{"compound": "LuScH₂Br₄", "space_group": "P-6m2", "system": "superlattice, 1/1 stacking", "method": "r2SCAN+D3(BJ)", "directionally averaged hole effective mass (harmonic mean) [m0]": 1.558}
{"compound": "hexagonal lanthanum(III) oxide", "space_group": "P-3m1", "method": "r²SCAN", "remark": "doubtful", "directionally averaged hole effective mass (harmonic mean) [m0]": 1.968}
{"compound": "AlSiP", "space_group": "P3m1", "method": "HSE06", "directionally averaged hole effective mass (harmonic mean) [m0]": 0.297}
{"compound": "NaCaCl₃", "space_group": "R3c", "method": "PBEsol", "directionally averaged hole effective mass (harmonic mean) [m0]": 1.276}
{"compound": "CsRbCaMgSb2", "space_group": "Pmm2", "system": "1 + 1 superlattice", "method": "PBEsol", "directionally averaged hole effective mass (harmonic mean) [m0]": 0.785, "GH [GPa]": 10.90, "VRH-averaged elastic modulus E [GPa]": 27.66, "maximum zone-centre vibrational frequency of the computational cell [cm-1]": 216.3, "VRH Poisson's ratio": 0.269, "longitudinal wave velocity of the polycrystalline aggregate [km/s]": 2.980}
{"compound": "RbKCu₂C₄", "space_group": "P-4m2", "system": "superlattice, 1/1 stacking", "method": "MS-PBEl", "remark": "doubtful", "directionally averaged hole effective mass (harmonic mean) [m0]": 1.183}
{"compound": "Cd₂SiGeN₄", "space_group": "I-4", "system": "superlattice, 3/3 stacking", "method": "r²SCAN", "directionally averaged hole effective mass (harmonic mean) [m0]": 1.048}
{"compound": "NaSrZnBi", "space_group": "F-43m", "method": "WC", "remark": "doubtful: the gap is so narrow that the bands may be inverted", "directionally averaged hole effective mass (harmonic mean) [m0]": 0.205}
{"compound": "Hf₂SiGeO₈", "space_group": "I-4m2", "system": "superlattice, 1/1 stacking", "method": "r²SCAN", "directionally averaged hole effective mass (harmonic mean) [m0]": 2.618}
{"compound": "Sr₂Ag₂Bi₂Se₃S₃", "space_group": "Pm", "system": "superlattice, 1/1 stacking", "method": "r²SCAN", "remark": "doubtful", "directionally averaged hole effective mass (harmonic mean) [m0]": 1.290}
{"compound": "MgYCuP₂", "space_group": "P3m1", "method": "MS-B86bl", "directionally averaged hole effective mass (harmonic mean) [m0]": 0.264}
{"compound": "CsRhS₂", "space_group": "R-3m", "method": "WC", "directionally averaged hole effective mass (harmonic mean) [m0]": 0.999}
{"compound": "perovskite-type rubidium niobate", "space_group": "Amm2", "method": "r²SCAN", "remark": "doubtful", "directionally averaged hole effective mass (harmonic mean) [m0]": 1.679}
{"compound": "Zn2SeS", "space_group": "P-4m2", "system": "3 + 3 superlattice", "method": "TM", "directionally averaged hole effective mass (harmonic mean) [m0]": 0.356}
{"compound": "Zn₄S₂SeTe", "space_group": "I-4", "method": "revTPSS", "directionally averaged hole effective mass (harmonic mean) [m0]": 0.338}
{"compound": "Cs₂AuCuTe₂", "space_group": "C2/m", "method": "SOGGA", "remark": "doubtful", "directionally averaged hole effective mass (harmonic mean) [m0]": 0.467}
{"compound": "SbTeSe", "space_group": "C2/m", "method": "WC", "remark": "doubtful: the gap is so narrow that the bands may be inverted", "directionally averaged hole effective mass (harmonic mean) [m0]": 0.461}
{"compound": "Ba₂MoWO₈", "space_group": "P2/c", "system": "superlattice, 2/2 stacking", "method": "PBEsol", "remark": "doubtful", "directionally averaged hole effective mass (harmonic mean) [m0]": 3.018}
{"compound": "cubic perovskite barium zirconium oxide", "method": "MS-PBEl", "remark": "doubtful", "directionally averaged hole effective mass (harmonic mean) [m0]": 1.276}
{"compound": "LiLuPdSi", "space_group": "F-43m", "method": "LDA", "directionally averaged hole effective mass (harmonic mean) [m0]": 0.255}
{"compound": "stannic sulfide", "space_group": "I-42d", "method": "PBEsol", "directionally averaged hole effective mass (harmonic mean) [m0]": 0.558}
{"compound": "ZnGePSb", "space_group": "Cc", "method": "r²SCAN", "directionally averaged hole effective mass (harmonic mean) [m0]": 0.130}
{"compound": "BaCaZn2Bi2H2", "space_group": "Pm", "system": "2 + 2 superlattice", "method": "GLLB-SC", "directionally averaged hole effective mass (harmonic mean) [m0]": 0.068}
{"compound": "lithium borocarbide", "space_group": "P6₃/mmc", "method": "r²SCAN", "remark": "doubtful", "directionally averaged hole effective mass (harmonic mean) [m0]": 0.563}
{"compound": "K2AlInSb2", "space_group": "Cm", "system": "1 + 1 superlattice", "method": "HSE06", "directionally averaged hole effective mass (harmonic mean) [m0]": 0.463}
{"compound": "yttrium orthotantalate", "space_group": "Cmc2₁", "method": "PBEsol", "directionally averaged hole effective mass (harmonic mean) [m0]": 2.096}
{"compound": "Ag₂SiSTe₂", "space_group": "Cmc2₁", "method": "MS-B86bl", "directionally averaged hole effective mass (harmonic mean) [m0]": 0.685}
{"compound": "InSH", "space_group": "Pm", "method": "r2SCAN+D3(BJ)", "directionally averaged hole effective mass (harmonic mean) [m0]": 2.389}
{"compound": "In2SeS", "space_group": "P2/m", "system": "1 + 1 superlattice", "method": "r²SCAN", "directionally averaged hole effective mass (harmonic mean) [m0]": 0.533, "median optical excitation energy [eV]": 4.172}
{"compound": "IrSnSe", "space_group": "P2₁/c", "method": "HSE06", "directionally averaged hole effective mass (harmonic mean) [m0]": 0.309}
{"compound": "Ba₄AgAuO₄F₂", "space_group": "C2/m", "method": "PBEsol", "remark": "doubtful", "directionally averaged hole effective mass (harmonic mean) [m0]": 5.637}
{"compound": "CsRbC2N2", "space_group": "Pc", "system": "2 + 2 superlattice", "method": "PBEsol", "directionally averaged hole effective mass (harmonic mean) [m0]": 2.697, "GH [GPa]": 5.66, "VRH-averaged elastic modulus E [GPa]": 15.23, "median optical excitation energy [eV]": 10.07, "VRH Poisson's ratio": 0.347, "longitudinal wave velocity of the polycrystalline aggregate [km/s]": 2.710}